First-principles data

Crystal & Case & Functional & Remark & Quadrupole coupling C_Q of ¹⁷O [MHz] \\
\hline
amorphous In-Ga-Zn oxide (In:Ga:Zn = 3:2:1) & O atom (bonded to 3 In and 1 Zn at 1.94 to 2.54 Å), defect-free, quenched sample 4 & r²SCAN with semicore states & such values missed their lab check; a learned potential made the glass & 4.70 \\